formula, space group, system, functional, result
wolfram, Im-3m, "ordered alloy formed by replacing 1 out of every 16 W atoms with Cd, neutral W15Cd cell of symmetry Pm-3m", RPBE, mean lattice constant a (of the host's cell) 3.209 Å
molybdenum, Im-3m, "ordered alloy formed by replacing 1 out of every 16 Mo atoms with In, neutral Mo15In cell of symmetry Pm-3m", r2SCAN, mean lattice constant a (of the host's cell) 3.169 Å
Ru, P63/mmc, "ordered alloy with Be on 1 of 16 Ru sites, neutral Ru15Be cell of symmetry P-6m2", RPBE, mean lattice constant a (of the host's cell) 2.725 Å; mean lattice constant c (of the host's cell) 4.284 Å
germanium, Fd-3m, "ordered alloy formed by replacing 1 out of every 16 Ge atoms with P, neutral Ge15P cell of symmetry F-43m", r2SCAN, mean lattice constant a (of the host's cell) 5.682 Å